Simulation summary

C49 zirconium disilicide (021)/hexagonal LaCu$_{2}$(0001) interface, fit 2
functional: r²SCAN+rVV10
work of interfacial separation: 3.01 J m⁻²
shortest interfacial contact distance: 2.23 Å
work function of ZrSi$_{2}$ minus that of LaCu$_{2}$: 0.584 eV

R-3m KLuS2(10-14) on R-3m RbLuS2(10-14)
functional: r²SCAN+rVV10
work of interfacial separation: 1.09 J m⁻²
shortest interfacial contact distance: 2.69 Å
interface dipole potential: 0.192 eV

cubic silicon(100)/trigonal tin disulfide (0001) interface, fit 2
functional: r²SCAN+rVV10
work of interfacial separation: 2.34 J m⁻²
shortest interfacial contact distance: 2.21 Å
interface dipole potential: -1.09 eV

body-centered tetragonal indium(101)/tetragonal manganese aluminum (001) interface
functional: r²SCAN+rVV10
work of interfacial separation: 2.27 J m⁻²
shortest interfacial contact distance: 2.75 Å
work function of In minus that of MnAl: 0.138 eV

Pna21 ZnCl2(010) on R-3m LiRhO2(10-14)
functional: r²SCAN+rVV10
work of interfacial separation: 0.903 J m⁻²
shortest interfacial contact distance: 2.00 Å
interface dipole potential: 1.65 eV

δ-NbN(100)/wurtz-stannite copper zinc silicon sulfide (110) interface
functional: r²SCAN+rVV10
remark: this method failed a lab check: work of separation
work of interfacial separation: 0.842 J m⁻²

orthorhombic dicalcium silicide (100)/4H silicon carbide (10$\bar{1}$0) interface
functional: r²SCAN+rVV10
work of interfacial separation: 2.16 J m⁻²
shortest interfacial contact distance: 2.06 Å
interface dipole potential: -2.56 eV

monoclinic alumina(100)/zinc-blende zinc telluride (110) interface
functional: r²SCAN+rVV10
work of interfacial separation: 0.211 J m⁻²
shortest interfacial contact distance: 3.23 Å
interface dipole potential: 0.0954 eV

cubic barium selenide (100)/tetragonal Sr$_{4}$P$_{2}$O(001) interface
functional: r²SCAN+rVV10
work of interfacial separation: 1.09 J m⁻²
shortest interfacial contact distance: 3.00 Å
interface dipole potential: 0.331 eV

hexagonal carbon(0001)/rhombohedral cesium germanium iodide (11$\bar{2}$0) interface
functional: r²SCAN+rVV10
remark: this method failed a lab check: work of separation
work of interfacial separation: 0.136 J m⁻²

Pm-3m Ni3Si(100) on P21/c Ag2SiS3(001)
functional: r²SCAN+rVV10
remark: this method failed a lab check: work of separation
work of interfacial separation: 1.88 J m⁻²

C2221 BaNb2O6(001) on Pnma YCuS2(100)
functional: r²SCAN+rVV10
work of interfacial separation: 1.59 J m⁻²
shortest interfacial contact distance: 2.30 Å
interface dipole potential: -1.50 eV